Computed values

1. Ba3BiO (No. 221), (110) facet: r2SCAN+rVV10 surface energy σ 0.5 J/m^2
2. Y3TaN4 (No. 65): r2SCAN average volume per atom 13 Å³ per atom